Calculated properties

At the RPBE on rescaled rev-vdW-DF2 geometries level, O diffusion from below toward the Si-terminated (111) facet of C54 TiSi2 (axes a < b < c, 1.5 O atoms/nm², from its most stable site up to 2.15 Å deep to that on the surface) (remark: not checked against measurements; the clean surface is partly reconstructed) shows an overall ΔE‡ (no ZPE correction) of 0.09 eV.

According to r²SCAN+rVV10, the 8-formula-unit SrHfO3 perovskite supercell with 1 Ga substituted for Hf and 1 F for O (most favorable arrangement found, P1 symmetry, no external stress) (remark: not checked against measurements) has a normalised weight w_O at the valence band edge of 0.94, a fraction of Hf character at the bottom of the conduction band of 0.83, a fraction of Sr character at the bottom of the conduction band of 0.10 and a fraction of O character at the bottom of the conduction band of 0.06.

According to PBEsol, S substituting for Si at the coincidence interface of C54 TiSi2(001) with bcc Ta(110) (interface of 6:15 surface cells with one solute atom in each 1.18 nm², lattices rotated 10.7° relative to each other, Ta strain components 1.6% and 0.2%, shortest cell edge a and longest c) (remark: the same calculation in r2SCAN missed its lab check; an idealized interface, with no sites tried inside the Ta; the conductor would break within itself first) has a Rice-Wang embrittlement energy per solute atom, signed negative for embrittlers and positive for cohesion enhancers, solute ending up on the TiSi2 fracture surface of -0.54 eV.

According to transition-state theory on r²SCAN-D4//PBE0-D3(BJ) with Lindemann falloff, the gas-phase reaction Pt(CH2CHCH2)2 → PtH(CH2CHCH2) + CH2CCH2 (remark: the same calculation in ωB97M-V missed its lab check on main-group rates; the saddle lies below the separated products; a bond opens before this saddle, over an unknown barrier) has a log10(k_max / s⁻¹) at 300 °C in 100 Pa N2, with k_max an upper bound on the rate constant of -4.4.

At the ωB97M-V/SMD//B3LYP-D4 level, the aqueous oxidation of the Si-H bond of SiH(SiH3)2-H (a cluster model of silicon) by H2O2 with F⁻ (3 further explicit waters, etchant at 1 mol/L, its parts already together, an alternative to the lowest path found, multistep oxidation) (remark: this method missed its lab check) shows a free energy of activation ΔG_act (25 °C, max. rise from reactants or any prior minimum) of 132.0 kJ mol⁻¹.

According to ωB97X-D3(BJ), gaseous ZnH(NMe2) (name: (dimethylamido)hydridozinc) has a Hirshfeld atomic charge of Zn of 0.45 e, a Hirshfeld charge q of the H atom bonded only to the central Zn of -0.16 e and a net Hirshfeld charge on the dimethylamide ligand of -0.29 e.

At the HSE06 on r²SCAN+rVV10 geometries level, a 6-layer stack of BN in Ab Bc Ab Bc Ab Bc stacking (stacking written from the bottom layer up, anion sites capitalized) (remark: not checked against measurements) shows a calculated band gap of 5.65 eV.

At the r2SCAN level, an O atom (bonded to 2 Hf at 2.00 to 2.11 Å and 1 Zr at 2.09 Å; 3.9 Å into the orthorhombic Hf0.5Zr0.5O2 from the electrode's outer plane that the polarization points towards) in a stack of orthorhombic Hf0.5Zr0.5O2 capacitor with TiN(111) electrodes and an excess of 5.6 oxygen atoms per nm² (remark: one small model of the interface; the oxide has a head-to-head domain wall) shows a ground-state net Bader charge on the oxygen atom of -1.33 e.

At the harmonic transition-state theory on optB88-vdW//rev-vdW-DF2 level, H transfer from NH3* to Me-amd* to form HMe-amd* and NH2* on Ru(0001) (HMe-amd: N,N'-dimethylacetamidine, Me-amd: N,N'-dimethylacetamidinate) (remark: the same calculation in rev-vdW-DF2 missed its lab check on barriers) shows a log10(kf/s⁻¹) at 200 °C, per site at unit coverages of 3.6, a log10(kf/s⁻¹) at 300 °C, per site at unit coverages of 4.8, a log10(kf/s⁻¹) at 400 °C, per site at unit coverages of 5.6 and a log₁₀(k_−1/s⁻¹), reverse step, per site with θ = 1 for each reacting adsorbate, T = 300 °C of 9.0.

At the r²SCAN ΔSCF level, an In atom (with a share of the trapped electrons; neighbours O at 2.11, 2.15, 2.42 and 2.63 Å; nearest metal Zn at 2.56 Å; 1.63 Å from the defect) at an O vacancy (charge 0; the missing O was bonded to 1 In and 3 Zn; nearest metals In at 1.6 Å, Zn at 1.8 Å, Zn at 2.3 Å, Zn at 2.4 Å and Ga at 3.6 Å) in amorphous In-Ga-Zn oxide (In:Ga:Zn = 1:1:2) (remark: not checked against measurements; a learned potential made the glass) shows an In 3d XPS binding energy shift vs. the mean over In atoms in the defect-free film of -0.09 eV.

According to rev-vdW-DF2, *Al(C2H5)2I → *Al(C2H5)I + *C2H5 on the Al-terminated (110) facet of Al3Ta (remark: this method puts whole depositions too far uphill) has a ΔE of reaction with adsorbates at infinite separation of 0.21 eV.

At the HSE06-D3(BJ)//r²SCAN+rVV10 level, the reaction NH3(g) → NH2* + H* (dissociative adsorption) at two neighbouring atoms of a step's edge (bare Si and bare Si) on otherwise H-covered Si(001)-2×1 with unrebonded SB steps (4.73 nm² cell) (remark: not checked against measurements) shows a ΔE_ads before reaction (negative if bound) of -1.53 eV and a reaction energy relative to the separated reactants of -2.44 eV.